Calculated properties

orthorhombic NiIrSn2 (Pmma); r2SCAN; nearest neighbours (Ni–Sn): 2.59 Å; nearest neighbours (Ir–Sn): 2.69 Å
orthorhombic Zr6CoRh2 (Amm2); r2SCAN; nearest neighbours (Zr–Co): 2.55 Å; nearest neighbours (Zr–Rh): 2.59 Å